Computed values

Within r2SCAN+SOC, a neutral Mo vacancy (V_{Mo}) in Cr₄Mo (space group I4/m) (25 atoms/cell) (remark: doubtful: the average over energy may be far from the value at the Fermi level itself, and can even change the other way) is found to have a D(E) averaged from about 0.4 eV below to about 0.4 eV above EF of 0.744 states/eV per atom.
Neutral antisite Al on the Ga sublattice (Al_{Ga}) in AlGaZnSc (space group Pmmm) (32 atoms/cell) was studied in r2SCAN+SOC, where its D(E) averaged from about 0.4 eV below to about 0.4 eV above EF equals 0.295 states/eV per atom.
Within DFT-HSE06, Sb-site Pb (Pb_{Sb}) (9-fold site) in Co₆CaSb₄ (space group P6̄m2) (1 of 12 replaced) is found to have a D(E) averaged from about 0.4 eV below to about 0.4 eV above EF of 0.231 states/eV per atom and a spin polarization P close to the Fermi level of 19.80 %.
Within DFT-r2SCAN, S-site I (I_{S}) in InSc₄S₂ (space group P2₁/m) (1 of 8 replaced) is found to have a D(E) averaged from about 0.4 eV below to about 0.4 eV above EF of 0.630 states/eV per atom.
TiCr3C2N2 (space group C2/m) was studied in DFT-PBEsol (remark: doubtful: it relaxed to a cell whose proportions differ from the given one's by over 8%), where its D(E) averaged from about 0.4 eV below to about 0.4 eV above EF equals 0.480 states/eV per atom.
Within BEEF-vdW, ZnRu₄Hf₅ (space group P4/mmm) is found to have a D(E) averaged from about 0.4 eV below to about 0.4 eV above EF of 0.335 states/eV per atom.
A neutral C vacancy (V_{C}) in Ti₃CAsN (space group P3̄m1) (48 atoms/cell) was studied in DFT-PBEsol, where its D(E) averaged from about 0.4 eV below to about 0.4 eV above EF equals 0.439 states/eV per atom.
Within DFT-HSE06, a neutral Sr-on-La antisite in SrLaTi2O6 (space group Pmn21) (40-atom cell) is found to have a D(E) averaged from about 0.4 eV below to about 0.4 eV above EF of 0.211 states/eV per atom.
PtRhSr₂N (space group P4/mmm) was studied in DFT-PBEsol, where its D(E) averaged from about 0.4 eV below to about 0.4 eV above EF equals 0.412 states/eV per atom.
Within HSE12, S-site Cl (Cl_{S}) (site 2 of 2) in Sc₄CS₃ (space group I4/mmm) (1 of 12 replaced) is found to have a D(E) averaged from about 0.4 eV below to about 0.4 eV above EF of 0.272 states/eV per atom.
Ni₇Ta₆ (space group R3̄m) was studied in DFT-HSE06, where its D(E) averaged from about 0.4 eV below to about 0.4 eV above EF equals 0.746 states/eV per atom.
Ni₁₆RhIr₃W₄ (space group P4̄3m) was studied in DFT-r2SCAN, where its D(E) averaged from about 0.4 eV below to about 0.4 eV above EF equals 0.999 states/eV per atom and its WRhNi₄–WIrNi₄ mixing energy (F4̄3m endmembers as reference) equals 0.332 meV/atom.
A neutral Ru vacancy (next to 7 Ti and 1 W) in Ti3WRu4 (space group R-3m) (32-atom cell) was studied in r2SCAN+SOC, where its D(E) averaged from about 0.4 eV below to about 0.4 eV above EF equals 0.746 states/eV per atom.
FeNb₄Ta₃ (space group P4/mmm) was studied in DFT-r2SCAN, where its D(E) averaged from about 0.4 eV below to about 0.4 eV above EF equals 1.103 states/eV per atom, its spin polarization P close to the Fermi level equals 0.28 % and its largest local magnetic moment (spin contribution) equals 2.093 μ_B.
Within DFT-HSE06, neutral antisite Ti on the Ge sublattice (Ti_{Ge}) in Ti₆Ge₂Si (space group P31m) (54 atoms/cell) is found to have a D(E) averaged from about 0.4 eV below to about 0.4 eV above EF of 0.451 states/eV per atom.
Within DFT (LDA), neutral antisite In on the Ag sublattice (In_{Ag}) in Ga₂InAg (space group P4/mmm) (32 atoms/cell) is found to have a D(E) averaged from about 0.4 eV below to about 0.4 eV above EF of 0.367 states/eV per atom.
P-site As (As_{P}) in Rh₂CaP₂ (space group I4/mmm) (As doping level: 10%) was studied in DFT-r2SCAN, where its D(E) averaged from about 0.4 eV below to about 0.4 eV above EF equals 0.519 states/eV per atom.
Neutral antisite La on the Ba sublattice (La_{Ba}) (site 2 of 2) in Sn₂LaBa₃O₉ (space group P3̄m1) (30 atoms/cell) was studied in HISS, where its D(E) averaged from about 0.4 eV below to about 0.4 eV above EF equals 0.499 states/eV per atom.
Within DFT-r2SCAN, Al₅Cu₂RuAgNi (space group Cm) is found to have a D(E) averaged from about 0.4 eV below to about 0.4 eV above EF of 0.332 states/eV per atom.
B-site Br (Br_{B}) in hexagonal NbB₂ (Br doping level: 25%) was studied in DFT (LDA), where its D(E) averaged from about 0.4 eV below to about 0.4 eV above EF equals 0.438 states/eV per atom.
Within HSEsol+SOC, Y4CBi2 (space group Fmmm) is found to have a D(E) averaged from about 0.4 eV below to about 0.4 eV above EF of 0.621 states/eV per atom.
Nb-site Te (Te_{Nb}) in 2H-NbSe₂ (1 of 8 replaced) was studied in HSE06+D3(BJ) (remark: doubtful: this method may have relaxed the cell to another structure than the given one), where its D(E) averaged from about 0.4 eV below to about 0.4 eV above EF equals 0.357 states/eV per atom.
Co-site Pt (Pt_{Co}) in AlCo₂Si₂ (space group P3̄m1) (1 of 12 replaced) was studied in AM05, where its D(E) averaged from about 0.4 eV below to about 0.4 eV above EF equals 0.289 states/eV per atom.
Within DFT-r2SCAN, Y2BiPS2 (space group P-4m2) (remark: doubtful) is found to have a D(E) averaged from about 0.4 eV below to about 0.4 eV above EF of 0.046 states/eV per atom and an YBiS–YPS mixing energy (P4/nmm endmembers as reference) of -41.83 meV/atom.
NbTi₄ZrN₆ (space group P3m1) was studied in mBEEF, where its D(E) averaged from about 0.4 eV below to about 0.4 eV above EF equals 0.405 states/eV per atom.
Bi substituting for Te in Mo2ReS5Te (space group Cm) (1 in 4) was studied in r2SCAN+D3(BJ), where its D(E) averaged from about 0.4 eV below to about 0.4 eV above EF equals 0.249 states/eV per atom.
Within HISS, W substituting for Sc (next to 7 Cu, 6 Sc and 1 Zn) in Sc6Cu5Zn (space group Cmmm) (1 in 18) is found to have a D(E) averaged from about 0.4 eV below to about 0.4 eV above EF of 0.510 states/eV per atom.
A neutral Fe vacancy (V_{Fe}) (12-fold site) in Fe₆ZrP₄ (space group P6̄m2) (33 atoms/cell) was studied in SCAN, where its D(E) averaged from about 0.4 eV below to about 0.4 eV above EF equals 0.615 states/eV per atom.
Cu₃RhZr₄ (space group R3̄m) was studied in DFT-r2SCAN, where its D(E) averaged from about 0.4 eV below to about 0.4 eV above EF equals 0.831 states/eV per atom.
Sn₅InNi₃ (space group P6/mmm) was studied in DFT-PBEsol (remark: doubtful: it relaxed to a cell whose proportions differ from the given one's by over 8%), where its D(E) averaged from about 0.4 eV below to about 0.4 eV above EF equals 0.601 states/eV per atom.
W substituting for Cr in NbCrN (space group P4/nmm) (1 in 8) was studied in optB88-vdW, where its D(E) averaged from about 0.4 eV below to about 0.4 eV above EF equals 0.396 states/eV per atom.
Within DFT-HSE06, Al₁₁Ti₅ (space group P4mm) is found to have a D(E) averaged from about 0.4 eV below to about 0.4 eV above EF of 0.307 states/eV per atom.